Computed values

YbLuO2Cl2 (P2/m)
functional: rev-vdW-DF2
cell volume per atom: 18 Å³ per atom